Computed values

According to BLYP, hafnium germanate (space group Cmmm) has a bulk modulus B_0 of 195 GPa. When HfGeO4 (I41/a) is measured, the bulk modulus is 242 GPa.
At the SevenNet-0 (machine-learned potential) level, Cu2Br3I (space group P-6m2) shows a bulk modulus B_0 of 34 GPa.
According to MACE-MPA-0 (machine-learned potential), MgAl (space group P-6m2) has a bulk modulus B_0 of 53 GPa.
According to DFT (PBE), MgSr₂BaGe₂O₈ (space group P3̄m1) has a bulk modulus B_0 of 88 GPa.
According to DFT (PBE), GaAlPSb (space group Pmm2) has a bulk modulus B_0 of 60 GPa.
At the MACE-MPA-0 (machine-learned potential) level, AlPd (space group Pm3̄m) (lattice fixed to that of PdCu) shows a bulk modulus B_0 of 201 GPa.
According to r2SCAN+rVV10, yttrium mononitride (space group F4̄3m) has a bulk modulus B_0 of 120 GPa.
According to rev-vdW-DF2, β-cobalt aluminide has a bulk modulus B_0 of 186 GPa. In the lab, CoAl (Pm-3m) shows a bulk modulus of 162 GPa (CsCl type).
At the PET-OMat-S (machine-learned potential) level, TiCdN₂ (space group R3̄m) shows a bulk modulus B_0 of 184 GPa.
At the PET-MAD-S 1.6 (machine-learned potential) level, TaSi₂C₃ (space group P3m1) shows a bulk modulus B_0 of 209 GPa.
At the SevenNet-0 (machine-learned potential) level, BiAuAgK₄Sb (space group Cm) shows a bulk modulus B_0 of 14 GPa.
At the PET-OMat-S (machine-learned potential) level, Nb₂TiCN₂ (space group I4mm) shows a bulk modulus B_0 of 273 GPa.